First-principles data

formula  case  theory  remark  result
free pair of neutral silicon and indium atoms  lowest electronic state found, head-on collision, by centre-of-mass energy  scalar-relativistic MP2  not checked against measurements  distance of closest approach (at 1 eV) 1.900 Å; distance of closest approach (at 3 eV) 1.774 Å; distance of closest approach (at 10 eV) 1.558 Å; distance of closest approach (at 30 eV) 1.300 Å; distance of closest approach (at 100 eV) 1.018 Å; distance of closest approach (at 300 eV) 0.789 Å
an isolated pair of neutral Ti and La atoms  lowest electronic state found, head-on collision, by centre-of-mass energy  scalar-relativistic CCSD(T)  not checked against measurements  distance of closest approach (at 30 eV) 1.400 Å; distance of closest approach (at 100 eV) 1.114 Å; distance of closest approach (at 300 eV) 0.863 Å; distance of closest approach (at 1000 eV) 0.612 Å; distance of closest approach (at 3000 eV) 0.4344 Å